PdTe<sub>5</sub> (palladium telluride) [P-3m1]; r2SCAN, for the best-conducting or the mean polarisation (remark: above a zero of ε1 at 0.52 eV that is too damped to count); energy of the lowest plasmon for the best-conducting or the mean polarisation 17.52 eV
ScNb<sub>3</sub>C<sub>4</sub> (scandium niobium carbide) [Cmmm]; r2SCAN, for the best-conducting or the mean polarisation (remark: above a zero of ε1 at 1.59 eV that is too damped to count); energy of the lowest plasmon for the best-conducting or the mean polarisation 22.42 eV
Cu<sub>3</sub>TiTe<sub>4</sub> (copper titanium telluride) [P-43m]; r2SCAN+rVV10, for the best-conducting or the mean polarisation (remark: above a zero of ε1 at 0.81 eV that is too damped to count); energy of the lowest plasmon for the best-conducting or the mean polarisation 3.75 eV
ScTi2N [Cmmm]; r2SCAN, for the best-conducting or the mean polarisation (remark: above a zero of ε1 at 0.86 eV that is too damped to count); energy of the lowest plasmon for the best-conducting or the mean polarisation 13.74 eV